{"formula": "Au(111) (clean surface)", "case": "ordered monolayer of the thiol C10H5F17S (R-SH → RS* + ½ H2, R = 1H,1H,2H,2H-perfluorodecyl)", "xc": "rev-vdW-DF2", "remark": "this kind of calculation missed its lab check; without the metal adatoms that real thiolates bind; without the herringbone reconstruction", "optimal packing density among 2.29, 2.75 and 3.43 (lowest energy per molecule) [molecules/nm²]": 2.29}
{"formula": "bare TiN(100)", "case": "ordered monolayer of the amine C12H27N (R-NH2 → RNH2*, R = dodecyl)", "xc": "optB88-vdW on rev-vdW-DF2 geometries", "remark": "this kind of calculation missed its lab check", "optimal packing density among 3.2, 3.74 and 4.48 (lowest energy per molecule) [molecules/nm²]": 3.20}
{"formula": "bare α-Al2O3(0001)", "case": "ordered monolayer of the carboxylic acid C19H38O2 (R-COOH → RCOO* + H*, R = octadecyl, H* on a surface anion)", "xc": "rev-vdW-DF2", "remark": "this kind of calculation missed its lab check; at one density or more, a surface atom has sunk, which raises the work function, and another form may be as low", "optimal packing density among 2.56, 3.41 and 5.11 (lowest energy per molecule) [molecules/nm²]": 3.41}
{"formula": "(0001) plane of low quartz (α-SiO2) with a silanol number of 9.7 OH/nm² (all geminal)", "case": "ordered monolayer of the aminosilane C16H21NSi (O-H* + R-SiMe2(NMe2) → O-SiMe2R* + HNMe2, R = biphenyl-4-yl)", "xc": "optB88-vdW on rev-vdW-DF2 geometries", "remark": "this kind of calculation missed its lab check; at one density or more, includes a rearrangement of the surface", "optimal packing density among 1.95, 2.44 and 3.25 (lowest energy per molecule) [molecules/nm²]": 1.95}